DFT results

According to r²SCAN+rVV10, the reaction O-Sb(OEt)2* + H2O → O-Sb(OH)(OEt)* + EtOH (co-reactant's ligand exchange; following O-H* + Sb(OEt)3 → O-Sb(OEt)2* + EtOH; the grafted Sb is bonded to one O of the surface) on OH-terminated α-cristobalite SiO₂(101), 4.9 single SiOH/nm² (1.63 nm² cell) has a length of the new Sb-O bond in the product of 1.96 Å.